Cs2WO2Cl4 in No. 44
functional: DFT (r2SCAN)
shear modulus: 6 GPa
Young's modulus: 16 GPa

tantalum tungsten silicide Ta4WSi3 in No. 140
functional: DFT (r2SCAN)
blueshift of the highest-frequency Raman-active mode under 1% linear compression: 22.5 1/cm

thallium aluminum arsenide Tl3Al5As8 in No. 81
functional: r2SCAN+rVV10
shear modulus: 35 GPa
Young's modulus: 89 GPa

MgGeP2 in No. 122
functional: DFT (r2SCAN)
theoretical density: 2.99 g cm⁻³
E_hull (compound itself excluded from the hull): 4 meV atom⁻¹
atomization energy per atom: 3.49 eV atom⁻¹
measured: MgGeP2 (sphalerite, F-43m): density 2.92 g/cm³ (298 K, X-ray)

indium niobium oxide InNbO4 in No. 13
functional: r2SCANh
calculated bandgap: 4.67 eV

AlGe2Si2As(10-13) slab in No. 156
functional: DFT (r2SCAN)
E_surf: 1.28 J m-2

Cs2AlOHF5 in C2/m
functional: hybrid DFT (HSE06)
calculated E_g (direct): 6.14 eV

KTlIn2TeSe3 in C2/c
functional: hybrid DFT (HSE06)
calculated bandgap: 2.41 eV

L12 LiAl3(111) slab
functional: DFT (r2SCAN)
vacuum work function: 3.99 eV

yttrium manganese carbide YMnC2 in No. 63
functional: r2SCAN, from the optical spectrum
free-carrier plasma frequency ω_p: 2.80 eV

MgBe2Cl6 in I-42d
functional: hybrid DFT (HSE06)
volume per atom: 24.9 Å^3/atom

tin germanide Sn2Ge in No. 96, temperature: 300
functional: Boltzmann equation in PET-MAD, on a structure that the potential relaxed and DFT didn't
coherence fraction κ_C/κ_L at 300 K (MLIP, BTE): 1.19 %
Γ_4ph/Γ_total of heat-carrying modes (300 K, BTE, ML potential): 9.7 %
Λ at κ_cum/κ_L = 0.5 (MLP-based phonon BTE, 300 K): 219.6 nm
300 K lattice thermal conductivity (LTC) along a from the Peierls–Boltzmann equation using a machine-learned potential: 5.92 W/m-K
lattice thermal conductivity along the b axis at 300 K from the Boltzmann transport equation with a machine-learning potential: 5.92 W/m-K
c-axis lattice thermal conductivity at 300 K from the Boltzmann transport equation with a machine-learned potential: 4.00 W/m-K